First-principles data

1. PdInF₆ (space group P-1), +1.2% [100] uniaxial strain: DFT-PBEsol (remark: doubtful: the average over energy may be far from the value at the Fermi level itself, and can even change the other way) density of states within about 0.2 eV of the Fermi level 0.587 states/eV per atom